Task: estimate the r2SCAN result for VCrPt6 (space group P-6m2).
Answer: vanadium 3d density of states at the Fermi energy per eV per vanadium atom 1.68, chromium 3d density of states at the Fermi energy per eV per chromium atom 1.57 and platinum 5d density of states at the Fermi energy per eV per platinum atom 1.08

Task: estimate the r2SCAN result for Y2NiCu3Ge4 (space group P-4m2).
Answer: yttrium 4d density of states at the Fermi energy per eV per yttrium atom 0.52, nickel 3d density of states at the Fermi energy per eV per nickel atom 0.68, copper 3d density of states at the Fermi energy per eV per copper atom 0.12, germanium 4s density of states at the Fermi energy per eV per germanium atom 0.056 and germanium 4p density of states at the Fermi energy per eV per germanium atom 0.31

Task: estimate the r2SCAN result for SrAgAl4 (space group Cmcm).
Answer: strontium 4d density of states at the Fermi energy per eV per strontium atom 0.30, silver 4d density of states at the Fermi energy per eV per silver atom 0.035 and aluminum 3p density of states at the Fermi energy per eV per aluminum atom 0.19

Q: What does r2SCAN give for Y4SiAsSe2 (space group P2/m)?
A: The yttrium 4d density of states at the Fermi energy per eV per yttrium atom is 0.36, the silicon 3p density of states at the Fermi energy per eV per silicon atom is 0.094, the arsenic 4s density of states at the Fermi energy per eV per arsenic atom is 0.002, the arsenic 4p density of states at the Fermi energy per eV per arsenic atom is 0.055 and the selenium 4p density of states at the Fermi energy per eV per selenium atom is 0.050.

Q: What does r2SCAN give for ScNiZn (space group Pnma)?
A: The scandium 3d density of states at the Fermi energy per eV per scandium atom is 0.65, the nickel 3d density of states at the Fermi energy per eV per nickel atom is 0.32 and the zinc 3d density of states at the Fermi energy per eV per zinc atom is 0.009.

Q: What does r2SCAN give for CaNi5Al7 (space group Imm2)?
A: The calcium 3d density of states at the Fermi energy per eV per calcium atom is 0.45, the nickel 3d density of states at the Fermi energy per eV per nickel atom is 0.54 and the aluminum 3p density of states at the Fermi energy per eV per aluminum atom is 0.35.

Q: What does r2SCAN give for RuIrZn (space group I4mm)?
A: The ruthenium 4d density of states at the Fermi energy per eV per ruthenium atom is 1.14, the iridium 5d density of states at the Fermi energy per eV per iridium atom is 0.68 and the zinc 3d density of states at the Fermi energy per eV per zinc atom is 0.026.

Task: estimate the r2SCAN result for MgIn2GaSn2 (space group Ibam).
Answer: indium 5s density of states at the Fermi energy per eV per indium atom 0.13, indium 5p density of states at the Fermi energy per eV per indium atom 0.22, gallium 4s density of states at the Fermi energy per eV per gallium atom 0.17, gallium 4p density of states at the Fermi energy per eV per gallium atom 0.15, tin 5s density of states at the Fermi energy per eV per tin atom 0.037 and tin 5p density of states at the Fermi energy per eV per tin atom 0.34

Q: What does r2SCAN give for Cr4RhPd (space group F-43m)?
A: The chromium 3d density of states at the Fermi energy per eV per chromium atom is 0.77, the rhodium 4d density of states at the Fermi energy per eV per rhodium atom is 0.94 and the palladium 4d density of states at the Fermi energy per eV per palladium atom is 0.45.

Q: What does r2SCAN give for YbZn2P2 (space group P-3m1)?
A: The ytterbium 5d density of states at the Fermi energy per eV per ytterbium atom is 0.062, the ytterbium 4f density of states at the Fermi energy per eV per ytterbium atom is 0.57, the zinc 3d density of states at the Fermi energy per eV per zinc atom is 0.003 and the phosphorus 3p density of states at the Fermi energy per eV per phosphorus atom is 0.037.

Q: What does r2SCAN+rVV10 give for Hf4Bi3S (space group Pmmn)?
A: The hafnium 5d density of states at the Fermi energy per eV per hafnium atom is 0.44, the bismuth 6s density of states at the Fermi energy per eV per bismuth atom is 0.025, the bismuth 6p density of states at the Fermi energy per eV per bismuth atom is 0.34 and the sulfur 3p density of states at the Fermi energy per eV per sulfur atom is 0.10.

Q: What does r2SCAN give for La2RuN3 (space group Immm)?
A: The lanthanum 5d density of states at the Fermi energy per eV per lanthanum atom is 0.009, the lanthanum 4f density of states at the Fermi energy per eV per lanthanum atom is 0.005, the ruthenium 4d density of states at the Fermi energy per eV per ruthenium atom is 0.067 and the nitrogen 2p density of states at the Fermi energy per eV per nitrogen atom is 0.025.